Simulation summary

r²SCAN+rVV10 run on hydroxylated (101) face of α-cristobalite SiO2 with 4.9 OH nm⁻² present as single silanols, band of the bend of OH bonded to Si (the lower in wavenumber of 2 such; one mode per cell) at the reacting site after the step O-HfCl3* + NH3 → O-HfCl2(NH2)* + HCl (earlier: HfCl4 binds at O-H and loses Cl as HCl), 1.6 nm² surface cell (remark: not checked against measurements; the product may have lower forms; less sure, as it couples to atoms that were held) finished: integrated IR absorption intensity per cell, polarised along the surface normal = 49 km/mol
r²SCAN+rVV10 run on H-terminated Si(110) (apart from the reaction site), band of the antisymmetric stretch of H bonded to two Si (one mode per cell) at the reacting site after the step SiH2Cl* → SiH* + HCl(g) (at two bonded surface atoms (Ge-SiH2Cl and Ge-H)), 1.3 nm² surface cell (remark: not checked against measurements; this method's intensities are noisy on Si and Ge, and weak ones by twofold or more; the product may have lower forms) finished: integrated IR absorption intensity per cell, polarised along the surface normal = 64 km/mol